Computed values

We ran RS-DDH on the lithium barium calcium antimonide Li2BaCaSb2 [P-3m1, no. 164] and found that its computed band gap Eg is 0.9 eV.
When NiAg8 intermetallic [I4/mmm, no. 139] is calculated with HSE06, the E_f is 0.1 eV per atom.